calcium platinum gallium silicide CaPt2GaSi in P4/nmm by rev-vdW-DF2 (remark: doubtful: it includes the strain energy of another functional's geometry) => formation energy per atom -0.89 eV/atom
ordered RhAsTe0.25Se0.75 in R3 by HSE06 => calculated density 8.295 g/cm^3, average distance from each atom to its closest neighbor 2.451 angstrom, lattice parameter a 8.511 angstrom, unit-cell parameter c 10.30 angstrom, average nearest-neighbor distance around Te (CN = 4) 2.556 angstrom, average nearest-neighbor distance around Se (CN = 4) 2.502 angstrom
Mo2WSe4Te2 in Cm, ultrathin sheet, 1-layer slab by LDA (remark: doubtful: it includes the strain energy of another functional's geometry) => formation energy per atom -0.39 eV/atom
Al8Cd2As7PS2 in Pm by MS0 => photon energy at which the absorption coefficient reaches 10 μm⁻¹ 3.410 eV, reflectivity R(λ = 589 nm) 24.52 %, n(589 nm) 2.962, extinction coefficient κ (λ = 589 nm) 0.000, n(193 nm) 1.774, extinction coefficient κ (λ = 193 nm) 2.566
ordered Ga0.5In0.5As(110) in Pmc21, d_slab = 10.7 Å by r²SCAN-L => calculated band gap Eg 0.96 eV [experimental value: Ga0.5In0.5As (alloy): band gap 0.8 eV (polycrystal, 100 K, direct, n = 5e16 to 2.5e18 cm-3, photoconductivity)]
Li3Ca3Zn5Sn intermetallic in Imm2 by HSE06 => near-Fermi-level density of states (DOS, window half-width ≈ 0.4 eV) 0.403 states/eV per atom
FeCo6Pd in P3m1, (11-20) surface, 6.3 Å film by r2SCAN => electron work function 4.43 eV
LuAu3 intermetallic in Pmmn, (100)-oriented surface, d_slab = 7.4 Å by BEEF-vdW (remark: doubtful) => near-Fermi-level density of states (DOS, window half-width ≈ 0.2 eV) 0.377 states/eV per atom
Ca2SbAt in R-3m, neutral helium interstitial defect, 28-atom simulation cell, with respect to the elemental phases by TPSS (remark: doubtful: it includes the strain energy of another functional's geometry) => E_f 0.61 eV
LaZr2Ga2 intermetallic in I4/mmm by r2SCAN => lattice parameter a 4.355 angstrom, unit-cell parameter c 12.53 angstrom, calculated density 6.438 g/cm^3, average distance from each atom to its closest neighbor 2.830 angstrom, shortest interatomic distance 2.546 angstrom
strontium palladium silicide SrPd2Si2 in I4/mmm by HSE06 => near-Fermi-level density of states (DOS, window half-width ≈ 0.2 eV) 0.465 states/eV per atom
Nb4SiC2 in Cmcm, antimony-for-silicon substitution, 1-in-6 replacement by r2SCAN => lattice parameter a 3.318 angstrom, lattice parameter b 10.49 angstrom, unit-cell parameter c 11.15 angstrom, average nearest-neighbor distance at the 6-coordinate dopant site 2.706 angstrom, atomic volume change ΔΩ/Ω0 1.610 %
palladium copper selenide PdCu2Se4 in Imma, neutral antisite selenium on the palladium sublattice, periodic cell with 28 atoms by rev-vdW-DF2 => near-Fermi-level density of states (DOS, window half-width ≈ 0.4 eV) 0.613 states/eV per atom
Ag4Zn3 intermetallic in I4/mmm, (100)-oriented surface, d_slab = 7.6 Å by PBEsol => near-Fermi-level density of states (DOS, window half-width ≈ 0.2 eV) 0.361 states/eV per atom
Sc3NbO in R-3m by r2SCAN => near-Fermi-level density of states (DOS, window half-width ≈ 0.4 eV) 1.041 states/eV per atom
MgAcReO6 in P312, neutral Re interstitial, 27-atom cell, from the pure elements by PBEsol => E_f 1.76 eV
Hf2Te3 in P21/m, (010) surface, 9.7 Å film by HSE06 (remark: doubtful: it includes the strain energy of another functional's geometry) => specific surface energy 0.65 J/m²
cesium copper sulfide CsCuS in Cmcm, (100)-oriented surface, d_slab = 10.5 Å by r²SCAN+SOC (remark: doubtful: it includes the strain energy of another functional's geometry) => specific surface energy 0.27 J/m²
YRhPdZn in F-43m, (110) surface, 6.8 Å film by optB86b-vdW (remark: doubtful: it includes the strain energy of another functional's geometry) => specific surface energy 1.38 J/m²
strontium silver phosphide SrAgP in P63/mmc, calcium-for-strontium substitution, 1-in-18 replacement by r2SCAN => lattice parameter a 4.403 angstrom, unit-cell parameter c 8.286 angstrom, average nearest-neighbor distance at the 12-coordinate dopant site 3.239 angstrom, atomic volume change ΔΩ/Ω0 -0.564 %
Pd2In3 intermetallic in P-3m1, lead-for-indium substitution (6-fold site), 11.1% Pb doping by PBEsol => near-Fermi-level density of states (DOS, window half-width ≈ 0.4 eV) 0.294 states/eV per atom
Co2PtNi8 intermetallic in C2/m by PBEsol => shortest interatomic distance 2.413 angstrom
Mg2Cd2TeSe3 in C2 by r2SCAN => isotropic aggregate VS 1.856 km s⁻¹, Debye temperature from elastic constants 201.9 K
C14 Be2W in P63/mmc by SOGGA => near-Fermi-level density of states (DOS, window half-width ≈ 0.4 eV) 0.246 states/eV per atom
CsB3H3 in Fm-3m, neutral boron vacancy defect, 28-atom simulation cell, with respect to the elemental phases by revTPSS (remark: doubtful: it includes the strain energy of another functional's geometry) => E_f 3.20 eV
LaPtSbO6 in P312, (11-20) surface, 10.5 Å film by HSE06 => calculated band gap Eg 2.37 eV
Pb2SeTe in P2/m, (110) surface, 7.7 Å film by HSE12 => E_vac − E_VBM 5.34 eV
VMo11 intermetallic, slab model of the (001) surface, film thickness ~13 Å, {110}-oriented with respect to the parent cubic axes, W in place of the outermost Mo by HSE06 (remark: doubtful) => near-Fermi-level density of states (DOS, window half-width ≈ 0.2 eV) 0.563 states/eV per atom
Ga3SiCP3 in Pm by MS-B86bl => formation energy per atom -0.10 eV/atom
TiNb15 intermetallic in Pm-3m by r2SCAN => near-Fermi-level density of states (DOS, window half-width ≈ 0.4 eV) 1.417 states/eV per atom
TiBrI2 in Amm2, hafnium-for-titanium substitution, 1-in-8 replacement by r²SCAN+D3(BJ) => lattice parameter a 6.289 angstrom, lattice parameter b 12.09 angstrom, unit-cell parameter c 7.142 angstrom, average nearest-neighbor distance at the 7-coordinate dopant site 2.797 angstrom, atomic volume change ΔΩ/Ω0 1.085 %
sodium cadmium arsenide NaCdAs in Pnma, (001)-oriented surface, d_slab = 8.0 Å by WC => calculated direct band gap 0.224 eV